Simulation summary

Calculations on a Ga atom (with a share of the trapped electrons; neighbours O at 1.96, 2.00 and 2.15 Å; nearest metal In at 2.96 Å; 3.25 Å from the defect) at an O vacancy holding one H (charge -1; as H on metal; the missing O was bonded to 3 Ga; nearest metals Ga at 2.0 Å, Ga at 2.2 Å, Ga at 2.2 Å, Ga at 3.4 Å and In at 3.5 Å) in amorphous In-Ga-O with In:Ga = 1:5 with HSE06 ΔSCF on r²SCAN geometries (remark: not checked against measurements; a learned potential made the glass; it may ionize in a larger cell; metals trap two of the electrons, and in HSE06 such forms are almost never as stable as charge +1; without the cell's charged background, about 0.2 eV higher per unit of positive charge) yield a ΔEB(Ga 2p) with respect to the pristine-film Ga average of -0.96 eV.